Computed values

LDA on r2SCAN+rVV10 geometries run on a free-standing (010) film of 6 cation layers cut from polar orthorhombic (Pmn21) HfO2, indexed on a 3.4 × 5.1 × 3.8 Å cell, with 2 H2O taken up on each face per 26 Å² cell (remark: not checked against measurements; sensitive to the arrangement of H) finished: absolute difference in E_vac between the top and bottom surfaces = 0.01 eV
r2SCAN+rVV10 run on freestanding GaN thin film with (100) surfaces and 8 cation layers derived from the Fm-3m rocksalt structure, 2 by 2 cell, each surface having taken up 2 HF for every 36 Å² (remark: not checked against measurements; the film left that phase as it relaxed, and what it became depends on the search; sensitive to the arrangement of H) finished: absolute difference in E_vac between the top and bottom surfaces = 0.01 eV
PBEsol on r2SCAN+rVV10 geometries run on free-standing (100)-cut membrane of rutile-structured GeO₂ (P42/mnm) comprising 6 cationic layers, 2 by 2 cell, each surface having taken up 3 HF for every 51 Å² (remark: not checked against measurements; sensitive to the arrangement of H) finished: absolute difference in E_vac between the top and bottom surfaces = 0.52 eV
HSE06 on r2SCAN+rVV10 geometries run on m-Hf₀.₅Zr₀.₅O₂ (001) slab in vacuum (P21/c, 2 cation layers), ordering: alternating Hf/Zr planes, surface substitution: O → 2 F, substitutions per face per cell: 2, cell area: 27 Å² (remark: not checked against measurements) finished: absolute difference in E_vac between the top and bottom surfaces = 0.05 eV
r2SCAN on r2SCAN+rVV10 geometries run on m-ZrO₂ (101) slab in vacuum (P21/c, 8 cation layers), H₂O uptake: 2 per 42 Å² per face (remark: not checked against measurements; sensitive to the arrangement of H) finished: absolute difference in E_vac between the top and bottom surfaces = 0.00 eV